{"formula": "PbCdGeTe4", "sg": "I-4", "xc": "GLLB-SC", "hole mass (harmonic mean over directions) [m_e]": 0.552}
{"formula": "orthorhombic Al₂TaNbO₈", "sg": "No. 30", "case": "under biaxial strain of +1.5% in the (100) plane, other dimensions fixed", "xc": "r²SCAN", "hole mass (harmonic mean over directions) [m_e]": 1.509, "energy relative to the unstrained cell [meV/atom]": 7.652, "mean in-plane stress, positive in tension [GPa]": 8.396}
{"formula": "rhombohedral ordered MgS₀.₅Se₀.₅", "sg": "No. 166", "case": "biaxially strained by -1.2% in the (112̄0) plane", "xc": "mBJ", "hole mass (harmonic mean over directions) [m_e]": 0.498}
{"formula": "monoclinic GeSi₂", "sg": "No. 8", "case": "uniaxial [001] strain of +0.75%", "xc": "GFN1-xTB (tight binding)", "remark": "doubtful: the gap is so narrow that the bands may be inverted", "hole mass (harmonic mean over directions) [m_e]": 0.263}
{"formula": "hexagonal MoSSe", "sg": "No. 186", "case": "uniaxial [11̄00] strain of -0.8%", "xc": "PBE+D3(BJ)", "hole mass (harmonic mean over directions) [m_e]": 0.813, "energy relative to the unstrained cell [meV/atom]": 0.795, "uniaxial stress, positive in tension [GPa]": -1.604}
{"formula": "rhombohedral Li₂TaNbO₆", "sg": "No. 148", "case": "P = 3 GPa", "xc": "GGA-PBE", "hole mass (harmonic mean over directions) [m_e]": 1.706}
{"formula": "tetragonal PbZrO₂Se", "sg": "No. 123", "case": "P = 10 GPa", "xc": "LDA", "remark": "doubtful", "hole mass (harmonic mean over directions) [m_e]": 0.109}
{"formula": "rhombohedral SrAl₂HfO₆", "sg": "No. 155", "case": "P = 4 GPa", "xc": "rVV10", "remark": "doubtful", "hole mass (harmonic mean over directions) [m_e]": 1.965}
{"formula": "monoclinic ordered Si₀.₅Ge₀.₅O₂", "sg": "No. 4", "xc": "GGA-PBE", "remark": "doubtful", "hole mass (harmonic mean over directions) [m_e]": 3.436}
{"formula": "monoclinic ordered Sn₀.₆₂₅Ge₀.₃₇₅O", "sg": "No. 8", "xc": "r²SCAN", "remark": "doubtful", "hole mass (harmonic mean over directions) [m_e]": 3.834}
{"formula": "MgZnO2", "sg": "C2/m", "case": "-1.5% biaxial strain in the (001) plane", "xc": "GGA-PBEsol", "hole mass (harmonic mean over directions) [m_e]": 1.014, "energy relative to the unstrained cell [meV/atom]": 4.330, "mean in-plane stress, positive in tension [GPa]": -4.973}
{"formula": "Pb2ZrSnO6", "sg": "P4mm", "case": "+1% biaxial strain in the (110) plane", "xc": "r²SCAN", "hole mass (harmonic mean over directions) [m_e]": 0.992}
{"formula": "ZnCr2O4", "sg": "I41/amd", "xc": "GGA-PBEsol", "hole mass (harmonic mean over directions) [m_e]": 2.317, "largest spin moment on one atom [μB]": 2.698}
{"formula": "tetragonal SiO₂", "sg": "No. 119", "case": "under biaxial strain of +1.5% in the (100) plane, other dimensions fixed", "xc": "WC", "remark": "doubtful", "hole mass (harmonic mean over directions) [m_e]": 2.646}
{"formula": "monoclinic CdHgZn₂S₄", "sg": "No. 8", "case": "biaxially strained by -1% in the (100) plane", "xc": "AM05", "hole mass (harmonic mean over directions) [m_e]": 0.307, "energy relative to the unstrained cell [meV/atom]": 1.448, "mean in-plane stress, positive in tension [GPa]": -1.050}
{"formula": "anhydrite II (CaSO₄)", "case": "+1.6% uniaxial deformation along [100], cell otherwise fixed", "xc": "r²SCAN", "remark": "doubtful", "hole mass (harmonic mean over directions) [m_e]": 4.036}
{"formula": "CsAgF2", "sg": "P4/mmm", "xc": "revPBE", "hole mass (harmonic mean over directions) [m_e]": 1.804}
{"formula": "tetragonal HfGeO₄", "sg": "No. 115", "case": "keeping the HfSnO₄ lattice", "xc": "GGA-PBEsol", "remark": "doubtful", "hole mass (harmonic mean over directions) [m_e]": 1.620}
{"formula": "trigonal Cd₂Zn₂S₃Se", "sg": "No. 156", "xc": "GLLB-SC", "hole mass (harmonic mean over directions) [m_e]": 0.409}
{"formula": "monoclinic InGa₃Al₂As₆", "sg": "No. 8", "xc": "WC", "hole mass (harmonic mean over directions) [m_e]": 0.123}
{"formula": "CdZnS2", "sg": "P3m1", "case": "+2% biaxial strain in the (0001) plane", "xc": "PBE+U", "hole mass (harmonic mean over directions) [m_e]": 0.449}
{"formula": "rhombohedral AlInO₃", "sg": "No. 161", "case": "biaxially strained by +0.8% in the (0001) plane", "xc": "GGA-PBEsol", "remark": "doubtful", "hole mass (harmonic mean over directions) [m_e]": 3.191}
{"formula": "orthorhombic Zr₃SiO₈", "sg": "No. 25", "xc": "revPBE", "remark": "doubtful", "hole mass (harmonic mean over directions) [m_e]": 1.500}
{"formula": "monoclinic Si₂GeN₄", "sg": "No. 11", "case": "uniaxial [100] strain of -2%", "xc": "GFN1-xTB (tight binding)", "hole mass (harmonic mean over directions) [m_e]": 2.131, "energy relative to the unstrained cell [meV/atom]": 2.550, "uniaxial stress, positive in tension [GPa]": -3.387}
{"formula": "monoclinic PbCd₂S₃", "sg": "No. 9", "case": "uniaxial [010] strain of -2.4%", "xc": "RPBE", "hole mass (harmonic mean over directions) [m_e]": 1.224}
{"formula": "trigonal AgCuCl₂", "sg": "No. 156", "case": "biaxially strained by +1.2% in the (0001) plane", "xc": "AM05", "hole mass (harmonic mean over directions) [m_e]": 1.079, "energy relative to the unstrained cell [meV/atom]": 0.645, "mean in-plane stress, positive in tension [GPa]": 0.398}
{"formula": "monoclinic La₂ScGaO₆", "sg": "No. 14", "xc": "GGA-PBEsol", "hole mass (harmonic mean over directions) [m_e]": 1.151, "shear modulus (Hill average) [GPa]": 80.31, "Young's modulus (Hill average) [GPa]": 208.3}
{"formula": "WMoS₃Se", "case": "two-dimensional crystal, uniaxial strain ε_yy = +1.6%, y in-plane and ⊥ shortest lattice vector", "xc": "GGA-PBEsol", "hole mass (harmonic mean over directions) [m_e]": 0.498, "energy relative to the unstrained cell [meV/atom]": 2.881, "uniaxial stress, positive in tension [N/m]": 2.046}
{"formula": "Ga2PAs", "sg": "P3m1", "xc": "GGA-PBE", "hole mass (harmonic mean over directions) [m_e]": 0.139}
{"formula": "hexagonal TiO₂", "sg": "No. 181", "xc": "GGA-PBEsol", "remark": "doubtful", "hole mass (harmonic mean over directions) [m_e]": 1.648, "observed": "TiO2 (anatase, I41/amd): hole mass 0.8 m_e (298 K)"}
{"formula": "SrTiN2", "sg": "P4/nmm", "xc": "AM05", "hole mass (harmonic mean over directions) [m_e]": 0.347}
{"formula": "Zn7S6Se", "sg": "Imm2", "xc": "GGA-PBEsol", "hole mass (harmonic mean over directions) [m_e]": 0.397}